Simulation summary

Formula; Space group; Case; Method; Remark; Result
WNb2SnS8; C2/m; -; GFN1-xTB (tight binding); -; lowest optical phonon at the zone centre (negative if imaginary) 31.28 cm⁻¹
rhombohedral Hf3Nb2N5; #166; +0.5% uniaxial strain along [1-100]; PET-OMat-S (machine-learned potential); -; volume 11.4 Å³ per atom
monoclinic Y2TaNbO8; #5; +2% biaxial strain in the (001) plane; PBEsol; doubtful; mean electron mass 3.53 electron masses
rhombohedral InAlN2; #166; -; r2SCAN; without LO-TO splitting; top optical phonon 703 cm⁻¹
orthorhombic LaPdGa2; #65; -3% uniaxial strain along [001], other dimensions held; PBE; -; "density of states within about 0.2 eV of the Fermi level 0.641 states/eV per atom; energy relative to the unstrained cell 8.755 meV/atom; uniaxial stress, positive in tension -3.724 GPa"
cubic CuIn5Se8; #216; -; PBEsol; -; lowest optical phonon at the zone centre (negative if imaginary) 32.89 cm⁻¹
rhombohedral NiPd; #166; -; SevenNet-0 (machine-learned potential); -; volume 13.4 Å³ per atom
hexagonal Li2InGaO4; #187; -; MACE-MPA-0 (machine-learned potential); -; lowest optical phonon at the zone centre (negative if imaginary) -164.1 cm⁻¹